Computed values

## Cu2Se2SnTe2Zn (space group No. 42)
r2SCAN+rVV10 results
vibrational free energy (50 K): 23 meV/atom
vibrational free energy (100 K): 17 meV/atom
vibrational free energy (200 K): -8 meV/atom
vibrational free energy (298 K): -44 meV/atom
vibrational free energy (600 K): -199 meV/atom
vibrational free energy (1000 K): -465 meV/atom

## Bi2Ge2O7 (space group No. 12)
r²SCAN results
static permittivity: 20.3

## InNTi2 (space group No. 194)
r²SCAN results
plasma energy (a): 3.4 eV
plasma energy (c): 3.4 eV

## IrNiO6Te (space group No. 163), T = 600 K
r2SCAN+U results
frequency below which heat is carried in 100 nm grains (50%): 81 cm-1
frequency below which heat is carried in 100 nm grains (90%): 235 cm-1